Task: estimate the B2GP-PLYP-D3(BJ)//ωB97X-D3(BJ) result for gas-phase Rh(CO)3⁺ production via e⁻ + Rh(CO)3(NO) → Rh(CO)3⁺ + NO + 2e⁻ (remark: not checked against measurements).
Answer: thermochemical threshold at 0 K 9.94 eV

Q: What does r2SCAN+rVV10 on rescaled r2SCAN geometries give for the bound F–vacancy pair, with the vacancy on the Al site, in RhAl (No. 221) (F next to 8 Rh and 6 Al) (remark: not checked against measurements)?
A: The interstitial F–vacancy binding energy without zero-point correction (positive = attractive) is 1.61 eV and the trapping energy of interstitial fluorine at the vacancy (positive if trapping is favourable, including r2SCAN zero-point energy) is 1.65 eV.